| Compound | Symmetry | System | Method | Remark | Result |
|---|---|---|---|---|---|
| FeCo2Ni | P4/mmm | - | MACE-MPA-0 (machine-learned potential) | - | incompressibility 175 GPa |
| L12 AlCu3 | - | Sn_{Cu} center, 1 of 24 replaced | DFT-PBE | - | D(E) averaged from about 0.4 eV below to about 0.4 eV above E_F 0.280 states/eV per atom |
| Sr3CrN3 (strontium chromium nitride) | P63/m | (0001) surface, 10.5 Å slab | DFT-PBE | doubtful | average nearest-neighbor distance ⟨d_NN⟩ 2.113 Å; geometric slab thickness excluding atomic radii 7.827 Å; separation of the closest pair of atoms 1.725 Å |
| VNbSe4 (vanadium niobium selenide) | Cmmm | (100) surface, 13.0 Å slab | DFT (LDA) | doubtful: it includes the strain energy of another functional's geometry | surface energy σ 0.60 J/m² |